Computed values

Formula, Functional, Remark, Result
"a-Ga₂O₃–SnO₂–ZnO–ZrO₂ (19 mol% Ga₂O₃, 35.7 mol% SnO₂, 25 mol% ZnO, 20.2 mol% ZrO₂)", r2SCAN+rVV10, a learned potential made the glass, harmonic vibrational heat capacity per unit mass at 100 K 0.185 J g⁻¹ K⁻¹; harmonic vibrational heat capacity per unit mass at 150 K 0.277 J g⁻¹ K⁻¹; harmonic vibrational heat capacity per unit mass at 200 K 0.348 J g⁻¹ K⁻¹; harmonic vibrational heat capacity per unit mass at 250 K 0.401 J g⁻¹ K⁻¹; harmonic vibrational heat capacity per unit mass at 300 K 0.440 J g⁻¹ K⁻¹; harmonic vibrational heat capacity per unit mass at 400 K 0.489 J g⁻¹ K⁻¹
"a-La₂O₃–HfO₂ (40.8 mol% La₂O₃, 59.2 mol% HfO₂)", r2SCAN+rVV10, a learned potential made the glass, harmonic vibrational heat capacity per unit mass at 100 K 0.145 J g⁻¹ K⁻¹; harmonic vibrational heat capacity per unit mass at 150 K 0.206 J g⁻¹ K⁻¹; harmonic vibrational heat capacity per unit mass at 200 K 0.250 J g⁻¹ K⁻¹; harmonic vibrational heat capacity per unit mass at 250 K 0.280 J g⁻¹ K⁻¹; harmonic vibrational heat capacity per unit mass at 300 K 0.301 J g⁻¹ K⁻¹; harmonic vibrational heat capacity per unit mass at 400 K 0.327 J g⁻¹ K⁻¹
"a-Ta₂O₅–Ga₂O₃–Nb₂O₅ (52 mol% Ta₂O₅, 35 mol% Ga₂O₃, 13 mol% Nb₂O₅)", r2SCAN+rVV10, a learned potential made the glass, harmonic vibrational heat capacity per unit mass at 500 K 0.418 J g⁻¹ K⁻¹; harmonic vibrational heat capacity per unit mass at 600 K 0.433 J g⁻¹ K⁻¹
a-Ge₂₄Si₁₆Sb₁₅Te₄₅ (at.%), r2SCAN+rVV10, a learned potential made the glass, harmonic vibrational heat capacity per unit mass at 100 K 0.182 J g⁻¹ K⁻¹; harmonic vibrational heat capacity per unit mass at 150 K 0.212 J g⁻¹ K⁻¹; harmonic vibrational heat capacity per unit mass at 200 K 0.227 J g⁻¹ K⁻¹; harmonic vibrational heat capacity per unit mass at 250 K 0.236 J g⁻¹ K⁻¹; harmonic vibrational heat capacity per unit mass at 300 K 0.241 J g⁻¹ K⁻¹; harmonic vibrational heat capacity per unit mass at 400 K 0.247 J g⁻¹ K⁻¹
amorphous Sn76Ga24 oxide, r2SCAN+rVV10, a learned potential made the glass, harmonic vibrational heat capacity per unit mass at 100 K 0.159 J g⁻¹ K⁻¹; harmonic vibrational heat capacity per unit mass at 150 K 0.242 J g⁻¹ K⁻¹; harmonic vibrational heat capacity per unit mass at 200 K 0.306 J g⁻¹ K⁻¹; harmonic vibrational heat capacity per unit mass at 250 K 0.355 J g⁻¹ K⁻¹; harmonic vibrational heat capacity per unit mass at 300 K 0.392 J g⁻¹ K⁻¹; harmonic vibrational heat capacity per unit mass at 400 K 0.438 J g⁻¹ K⁻¹
"a-SiO₂–ZrO₂–B₂O₃ (77.9 mol% SiO₂, 16.8 mol% ZrO₂, 5.3 mol% B₂O₃)", r2SCAN+rVV10, a learned potential made the glass, harmonic vibrational heat capacity per unit mass at 100 K 0.247 J g⁻¹ K⁻¹; harmonic vibrational heat capacity per unit mass at 150 K 0.379 J g⁻¹ K⁻¹; harmonic vibrational heat capacity per unit mass at 200 K 0.491 J g⁻¹ K⁻¹; harmonic vibrational heat capacity per unit mass at 250 K 0.584 J g⁻¹ K⁻¹; harmonic vibrational heat capacity per unit mass at 300 K 0.662 J g⁻¹ K⁻¹; harmonic vibrational heat capacity per unit mass at 400 K 0.780 J g⁻¹ K⁻¹
amorphous Si61Mg23B16 oxynitride with 47% N, r2SCAN+rVV10, a learned potential made the glass, harmonic vibrational heat capacity per unit mass at 100 K 0.228 J g⁻¹ K⁻¹; harmonic vibrational heat capacity per unit mass at 150 K 0.393 J g⁻¹ K⁻¹; harmonic vibrational heat capacity per unit mass at 200 K 0.539 J g⁻¹ K⁻¹; harmonic vibrational heat capacity per unit mass at 250 K 0.662 J g⁻¹ K⁻¹; harmonic vibrational heat capacity per unit mass at 300 K 0.765 J g⁻¹ K⁻¹; harmonic vibrational heat capacity per unit mass at 400 K 0.920 J g⁻¹ K⁻¹
a-Ge₃₆Te₄₂Se₂₂ (at.%), r2SCAN+rVV10, a learned potential made the glass, harmonic vibrational heat capacity per unit mass at 500 K 0.253 J g⁻¹ K⁻¹; harmonic vibrational heat capacity per unit mass at 600 K 0.254 J g⁻¹ K⁻¹
a-Ge₄₄S₅₆ (at.%), r2SCAN+rVV10, a learned potential made the glass, harmonic vibrational heat capacity per unit mass at 100 K 0.274 J g⁻¹ K⁻¹; harmonic vibrational heat capacity per unit mass at 150 K 0.356 J g⁻¹ K⁻¹; harmonic vibrational heat capacity per unit mass at 200 K 0.404 J g⁻¹ K⁻¹; harmonic vibrational heat capacity per unit mass at 250 K 0.433 J g⁻¹ K⁻¹; harmonic vibrational heat capacity per unit mass at 300 K 0.451 J g⁻¹ K⁻¹; harmonic vibrational heat capacity per unit mass at 400 K 0.471 J g⁻¹ K⁻¹
a-Hf₀.₅₈Al₀.₄₂O₀.₉₉N₀.₅₃, r2SCAN+rVV10, a learned potential made the glass, harmonic vibrational heat capacity per unit mass at 100 K 0.124 J g⁻¹ K⁻¹; harmonic vibrational heat capacity per unit mass at 150 K 0.190 J g⁻¹ K⁻¹; harmonic vibrational heat capacity per unit mass at 200 K 0.246 J g⁻¹ K⁻¹; harmonic vibrational heat capacity per unit mass at 250 K 0.290 J g⁻¹ K⁻¹; harmonic vibrational heat capacity per unit mass at 300 K 0.324 J g⁻¹ K⁻¹; harmonic vibrational heat capacity per unit mass at 400 K 0.370 J g⁻¹ K⁻¹
"a-In₂O₃–SnO₂–WO₃ (26.6 mol% In₂O₃, 50.6 mol% SnO₂, 22.8 mol% WO₃)", r2SCAN+rVV10, a learned potential made the glass, harmonic vibrational heat capacity per unit mass at 500 K 0.412 J g⁻¹ K⁻¹; harmonic vibrational heat capacity per unit mass at 600 K 0.425 J g⁻¹ K⁻¹
amorphous W48Zr38Al14, DFT-r2SCAN, a learned potential made the glass, harmonic vibrational heat capacity per unit mass at 100 K 0.131 J g⁻¹ K⁻¹; harmonic vibrational heat capacity per unit mass at 150 K 0.160 J g⁻¹ K⁻¹; harmonic vibrational heat capacity per unit mass at 200 K 0.174 J g⁻¹ K⁻¹; harmonic vibrational heat capacity per unit mass at 250 K 0.181 J g⁻¹ K⁻¹; harmonic vibrational heat capacity per unit mass at 300 K 0.186 J g⁻¹ K⁻¹; harmonic vibrational heat capacity per unit mass at 400 K 0.190 J g⁻¹ K⁻¹